| Formula | Case | Method | Remark | Result |
|---|---|---|---|---|
| fluorinated bixbyite-phase In2O3(111), surface F density 10.1 nm⁻² | etch step *InF3 + HF(g) → *InF3-F + H (on 1 O) (HF splitting its H-F bond), at a site with one In that starts bonded to O at 2.09, O at 2.17, O at 2.29, F at 2.11, F at 2.16 and F at 2.24 Å, 1.78 nm² cell | r2SCAN+rVV10 | a surface atom is also pulled from its site; the surface has many forms, and lower ones may exist; charges from the smooth valence density | total Bader charge Q of the gas-derived atoms in the adsorbed-product structure -0.02 e |
| clean (11-20)-oriented GaN surface | reaction C3H8(g) → CH(CH3)2* + H* (dissociative adsorption; CH(CH3)2 goes to the Ga atom and H to the N atom) at two bonded surface atoms (bare Ga and bare N), 1.14 nm² supercell | r2SCAN+rVV10 | charges from the smooth valence density | net Bader charge on the gas-derived atoms at the transition state -0.01 e; Bader net charge of the atoms supplied by the gas, with the products adsorbed 0.05 e |